Calculations on the Ti_Si substitutional defect at the (011) twin boundary of MnP-type NiSi (1.51 at/nm² of solute) with r2SCAN (remark: not checked against measurements; the solute's site lies off the boundary plane) yield an E_seg at the most stable site vs. the same site type in bulk NiSi (negative if bound) of 0.05 eV.